First-principles data

1. BeMnGeSiAs$_{4}$ (No. 82): rSCAN N(E) within ~0.2 eV of E$_{F}$ 0.012 states/eV per atom, maximum spin magnetic moment on a single atom 4.216 μB
2. MgSrSi$_{3}$ (No. 119): AM05+SOC N(E) within ~0.2 eV of E$_{F}$ 0.319 states/eV per atom
3. Sn2TaSe4Te2 (C2/m), +1% biaxial strain in the (001) plane, other dimensions held: rVV10 N(E) within ~0.2 eV of E$_{F}$ 0.518 states/eV per atom, energy relative to the unstrained structure 1.373 meV per atom, mean biaxial stress (tension positive) 0.723 GPa
4. SiRu$_{2}$O$_{6}$ (No. 162): SCAN (remark: doubtful: the run may have ended in a false, metastable or unconverged electronic or spin state) N(E) within ~0.2 eV of E$_{F}$ 0.759 states/eV per atom, maximum spin magnetic moment on a single atom 0.000 μB
5. Al$_{2}$CuTa (No. 123): HSE06 hybrid DFT N(E) within ~0.2 eV of E$_{F}$ 0.187 states/eV per atom, avg. Fermi velocity v$_{F}$ 8.502 10⁵ m/s
6. InNi$_{2}$Fe$_{2}$ (No. 166): DFT-LDA N(E) within ~0.2 eV of E$_{F}$ 1.057 states/eV per atom, electron spin polarization in an energy window around E$_{F}$ -64.22 %, maximum spin magnetic moment on a single atom 2.797 μB
7. Pt2Mo-type MoNi2 (Immm), -3% biaxial strain in the (001) plane: HSE06 hybrid DFT N(E) within ~0.2 eV of E$_{F}$ 0.416 states/eV per atom, avg. Fermi velocity v$_{F}$ 5.991 10⁵ m/s, energy relative to the unstrained structure 34.56 meV per atom, mean biaxial stress (tension positive) -15.84 GPa
8. ScLaCa$_{2}$ (No. 99), on the lattice of Ca2LaY: WC N(E) within ~0.2 eV of E$_{F}$ 1.490 states/eV per atom, avg. Fermi velocity v$_{F}$ 1.311 10⁵ m/s